Calculated properties

TaW3S4Se4 in P3m1, +1.2% shear strain between [1-100] and [11-20] / PBE+D3(BJ) / mean distance to the nearest neighbour: 2.471 Å / shortest distance from Ta to its first shell of neighbours: 2.450 Å / longest distance from Ta to its first shell of neighbours: 2.461 Å
NaCl-type LuN / DFT-PBE (remark: doubtful) / mean distance to the nearest neighbour: 2.376 Å